First-principles data

Compound; Space group; Case; experiment; Theory; Remark; Result
Ba2AlTe4; P21/m; neutral Te vacancy (site 2 of 3), 28-atom cell, from the pure elements; -; DFT (LDA); doubtful: it includes the strain energy of another functional's geometry; defect formation energy 2.62 eV
AlPtW₂Mo₃Ti; Pm; -; -; DFT-r2SCAN; -; ΔH_f -0.20 eV per atom
Al₃Fe₂Si; Fd3̄m; nickel substituting for silicon, substituted fraction x = 1/4; -; DFT-PBEsol; -; density of states within about 0.4 eV of the Fermi energy 0.683 states/eV per atom
Al₂CuIrRu₂; P4/mmm; -; -; BEEF-vdW; -; volume 13.6 Å³ per atom
Zr3Pd2Zn7; C2/m; W substituting for Zr (15-fold site), 1 in 9; -; r²SCAN+SOC; doubtful: it includes the strain energy of another functional's geometry; energy of substitution 1.25 eV
InMoO₄(001); P2₁/c; 7.3 Å slab; -; DFT-PBEsol; -; "mean nearest-neighbor separation 1.889 angstrom; extent of the slab's atomic coordinates along the surface normal 7.029 angstrom; shortest interatomic distance 1.701 angstrom"
Al₃GaInSb₅; R3m; -; -; DFT (LDA); doubtful: the gap is so narrow that the bands may be crossed or inverted; computed band gap 0.04 eV
Al₄NPAs₂; Pmm2; -; -; DFT-HSE06; -; density of states within about 0.4 eV of the Fermi energy 0.012 states/eV per atom
Sc2ZnAl3; P63/mmc; -; -; DFT-r2SCAN; -; density of states within about 0.4 eV of the Fermi energy 0.644 states/eV per atom
Sb₃AsSe₆; P2₁/m; two-dimensional structure, 2 layers thick; -; HSE06+D3; -; ionization potential (IP) 5.23 eV
BiInO₄; Cmmm; -; -; HISS; -; "computed minimum direct band gap 1.654 eV; hole eff. mass (directional harmonic avg.) 1.502 m_e"
Al₃InP₂As₂; Pm; -; -; DFT-r2SCAN; -; "lattice parameter a 6.951 angstrom; cell length b 4.013 angstrom; unit-cell parameter c 6.967 angstrom"
Ag₂V₂Hf; Cmcm; -; -; MACE-MPA-0 (machine-learned potential); -; volume 16.9 Å³ per atom
ilmenite-type zinc metagermanate; -; scandium substituting for zinc, substituted fraction x = 1/8; -; DFT-r2SCAN; -; energy of substitution -3.07 eV
Al₂Ti₆O(0001); P3̄m1; 18.5 Å slab; -; DFT-HSE06; -; WF 4.50 eV
Pt₂IrB₂; C2/m; -; -; SCAN+rVV10; -; density of states within about 0.2 eV of the Fermi energy 0.279 states/eV per atom
NiNb₄P(101); P4/mcc; 7.7 Å slab; -; HISS; -; density of states within about 0.2 eV of the Fermi energy 0.659 states/eV per atom
Mg3PdGa2Al3; P-62m; (10-10) surface, 11.9 Å film; -; DFT-r2SCAN; -; density of states within about 0.2 eV of the Fermi energy 0.320 states/eV per atom
hexagonal WSi2; P6222; Fe substituting for W, 1 in 9; -; DFT (LDA); doubtful: the moment doesn't fit the electron count, so bands are partly filled on this k-mesh; "cell spin magnetic moment 1.877 Bohr magnetons; highest spin moment of any atom 1.356 Bohr magnetons"
In₅As₄Sb; Imm2; -; -; DFT-r2SCAN; -; "lattice parameter a 4.386 angstrom; cell length b 21.93 angstrom; unit-cell parameter c 6.190 angstrom; mass density 5.554 g/cc; mean nearest-neighbor separation 2.662 angstrom; shortest interatomic distance 2.643 angstrom"
SnS₂ (tin(IV) sulfide); R3̄m; two-dimensional structure, 1-layer slab; SnS2 (P-3m1): ionisation energy 6.44 eV (single crystal, 300 K, slight surface contamination, possible band bending, XPS); rVV10; -; ionization potential (IP) 6.92 eV
Sc2InGaN4; Pmmm; As substituting for N (next to 2 Ga and 4 Sc), 1 in 16; -; DFT-r2SCAN; -; energy of substitution 4.43 eV
PdNiSi; P6̄2m; -; -; DFT (LDA); doubtful: it includes the strain energy of another functional's geometry; mixing enthalpy with respect to P6̄2m Pd₂Si and P6̄2m Ni₂Si 115.2 meV per atom
Ti₄ZrSe₁₀; P3̄m1; -; -; HSEsol; -; density of states within about 0.4 eV of the Fermi energy 0.138 states/eV per atom
Pd₆FeW; P4/mmm; neutral vacancy on the palladium sublattice (next to 4 Fe and 8 Pd), 32-atom supercell, elemental reference states; -; DFT-r2SCAN; doubtful: the run may have ended in a false, metastable or unconverged electronic or spin state; defect formation energy 1.57 eV
WLu₆O₁₂; R3̄; sulfur substituting for oxygen (next to 4 Lu), x_S = 8.33%; -; DD-PBE0; -; "computed max. energy gap near E_F 4.169 eV; computed energy gap between occupied and unoccupied states 4.169 eV"
Ge5Si3C2; Imm2; (010) surface, 3.6 Å film; -; r²SCAN+SOC; -; WF 4.42 eV
La₄MgN; P1̄; -; -; DFT-r2SCAN; -; "lattice parameter a 6.481 angstrom; cell length b 7.117 angstrom; unit-cell parameter c 8.398 angstrom"
zinc-blende indium(III) phosphide; -; -; a = 5.87 Å (300 K); DFT-r2SCAN; -; lattice parameter a 5.903 angstrom
CuSnSb; P3m1; -; -; DFT-PBEsol; -; "density of states within about 0.2 eV of the Fermi energy 0.403 states/eV per atom; mean Fermi speed 10.07 10⁵ m/s"
AlAg₂Te₃(010); Cc; 13.3 Å slab; -; HISS; -; WF 6.12 eV
K2PbCr2O8; R-3m; neutral Cr vacancy, 26-atom cell, from the pure elements; -; DFT-HSE06; doubtful: it includes the strain energy of another functional's geometry; defect formation energy 9.78 eV